Crystal  System  Theory  Remark  Result
bare TiN(100)  reaction RuCpEt(CO)2 → Ru(C5H5)Et(CO)* + CO* (RuCpEt(CO)2 = dicarbonyl(cyclopentadienyl)(ethyl)ruthenium) at a full inhibitor layer of butanethiol (bound by BuSH → C4H9S* + ½ H2; 5.6 per nm²), 1.78 nm² cell  r2SCAN+rVV10  not checked against measurements; a structure isn't fully relaxed; from a constrained structure, not a true saddle; other bonds change too; the reference layer relaxed to a lower form  energy of the transition state with respect to the separated reactants 5.09 eV; ΔETS = ETS(with inhibitor) − ETS(without inhibitor), best site on each surface 5.71 eV
amorphous HfO2 with 6.7 OH per nm²  reaction O-H* + Hf(NMe2)4 → O-Hf(NMe2)3* + HNMe2 (Hf(NMe2)4 = tetrakis(dimethylamido)hafnium) at a full inhibitor layer of HCOOH (bound by HCOOH + OH* → CHO2* + H2O; 6.7 per nm²), less one molecule per cell,, 1.19 nm² cell  r2SCAN+rVV10  not checked against measurements; a lower path may exist; an unconfirmed saddle; one patch of a glass that a learned potential made; other bonds change too; the inhibitors move aside, over an unknown barrier  energy of the transition state with respect to the separated reactants -1.12 eV; transition-state energy relative to the adsorbed state 0.16 eV
Ru(0001) (clean surface)  reaction Ru(tmm)(CO)3 → C7H5O3Ru* + H* (by C-H scission; Ru(tmm)(CO)3 = tricarbonyl(trimethylenemethane)ruthenium) at a full inhibitor layer of benzenethiol (bound by PhSH → C6H5S* + ½ H2; 1.9 per nm²), 1.57 nm² supercell  r2SCAN+rVV10  not checked against measurements; the inhibitors move aside, over an unknown barrier; the top may be a constrained point on the way into the layer  energy of the transition state with respect to the separated reactants 0.55 eV; transition-state energy relative to the adsorbed state 1.19 eV; ΔETS = ETS(with inhibitor) − ETS(without inhibitor), best site on each surface 4.18 eV
W(110) (clean surface)  reaction Hf(MeCp)2Me(OMe) → C14H19HfO* + H* (by C-H scission; Hf(MeCp)2Me(OMe) = methoxo(methyl)bis(methylcyclopentadienyl)hafnium) at a full inhibitor layer of aniline (bound by aniline → C6H6N* + ½ H2; 2.7 per nm²), 1.48 nm² supercell  rev-vdW-DF2//r2SCAN+rVV10  not checked against measurements  energy of the transition state with respect to the separated reactants 0.18 eV; transition-state energy relative to the adsorbed state 1.03 eV; ΔETS = ETS(with inhibitor) − ETS(without inhibitor), best site on each surface 2.57 eV; reaction energy from the separated reactants to the adsorbed products -0.70 eV
amorphous WO3 slab with a surface OH density of 4.1 per nm², modeling the native oxide on tungsten  reaction [C4H9O3P]H* + HfCl4 → [C4H9O3P]HfCl3* + HCl at a full inhibitor layer of butylphosphonic acid (bound by BuPO3H2 + OH* → PC4H10O3* + H2O; 1.4 per nm²), less one molecule per cell,, 1.46 nm² supercell  HSE06-D3(BJ)//r2SCAN+rVV10  not checked against measurements; one patch of a glass that a learned potential made  energy of the transition state with respect to the separated reactants -0.89 eV; transition-state energy relative to the adsorbed state 0.38 eV; reaction energy from the separated reactants to the adsorbed products -1.06 eV; reaction energy to the fully separated products, referenced to the separated reactants -0.71 eV
amorphous MoO3 with 4.1 OH/nm² (model of the native oxide on Mo)  reaction O-H* + RuCp2 → O-Ru(C5H5)* + CpH (RuCp2 = bis(cyclopentadienyl)ruthenium), 1.46 nm² supercell  r2SCAN+rVV10  this method missed its lab check on barriers; from a constrained structure, not a true saddle; its electronic state is in doubt; one patch of a glass that a learned potential made  energy of the transition state with respect to the separated reactants 1.07 eV
bare Mo(110)  reaction MoF6 → MoF4* + F* + F* at a full inhibitor layer of butylphosphonic acid (bound by BuPO3H2 → PC4H10O3* + ½ H2; 5.9 per nm²), less one molecule per cell,, 1.54 nm² cell  rev-vdW-DF2//r2SCAN+rVV10  not checked against measurements; its electronic state is in doubt; other bonds change too; the reference layer relaxed to a lower form; the top may be a constrained point on the way into the layer  energy of the transition state with respect to the separated reactants 1.52 eV
clean c-TaN(100), distorted  reaction Mo(PhEt)2 → C16H19Mo* + H* (by C-H scission, with the H going to the surface's N; Mo(PhEt)2 = bis(ethylbenzene)molybdenum), 1.54 nm² supercell  RPBE//r2SCAN+rVV10  r2SCAN+rVV10 missed its lab check on barriers; a higher saddle may lie on the way; a structure isn't fully relaxed; its electronic state is in doubt; the ideal slab's distortion is peculiar to this cell  energy of the transition state with respect to the separated reactants 1.83 eV
non-crystalline SiO2 with 4.1 surface OH groups per square nanometer  reaction O-[C3H9Si]* + Al(iBu)3 → O-Al(iBu)2* + [C3H9Si]iBu (Al(iBu)3 = triisobutylaluminium) at a full inhibitor layer of (dimethylamino)trimethylsilane (bound by SiMe3(NMe2) + H* → SiC3H9* + C2H7N; 2.8 per nm²), less one molecule per cell,, 1.45 nm² supercell  rev-vdW-DF2//r2SCAN+rVV10  not checked against measurements; one patch of a glass that a learned potential made; the slab has a lower form  energy of the transition state with respect to the separated reactants 1.53 eV; transition-state energy relative to the adsorbed state 2.43 eV
bare Cu(111)  reaction Ru(PhEt)(Et-chd) → Ru(PhEt)* + Et-chd* (Ru(PhEt)(Et-chd) = (1-ethyl-1,4-cyclohexadiene)(ethylbenzene)ruthenium) at a full inhibitor layer of 3-hexyne (bound by hexyne → C6H9* + ½ H2; 2.7 per nm²), 1.48 nm² cell  optB88-vdW//r2SCAN+rVV10  not checked against measurements; a surface atom is drawn up, over an unknown barrier; from a constrained structure, not a true saddle  energy of the transition state with respect to the separated reactants 2.60 eV; transition-state energy relative to the adsorbed state 3.48 eV; ΔETS = ETS(with inhibitor) − ETS(without inhibitor), best site on each surface 2.78 eV
non-crystalline Al2O3 with 7.2 surface OH groups per square nanometer  reaction O-[C6H12BO2]* + MoCl5 → O-MoCl4* + [C6H12BO2]Cl at a full inhibitor layer of pinacolborane (bound by HBpin + H* → BC6H12O2* + H2; 2.7 per nm²), less one molecule per cell,, 1.11 nm² supercell  r2SCAN+rVV10  not checked against measurements; an unconfirmed saddle; one patch of a glass that a learned potential made; the slab has a lower form  energy of the transition state with respect to the separated reactants -0.32 eV; transition-state energy relative to the adsorbed state 1.07 eV
amorphous RuO2 film on Ru(0001) bearing 3.8 OH/nm² (model of the native oxide on Ru)  reaction Zr(NMe2)4 → C8H23N4Zr* + H* (by C-H scission; Zr(NMe2)4 = tetrakis(dimethylamido)zirconium), 1.57 nm² supercell  r2SCAN+rVV10  this method missed its lab check on barriers; its electronic state is in doubt; one patch of a glass that a learned potential made  energy of the transition state with respect to the separated reactants -2.37 eV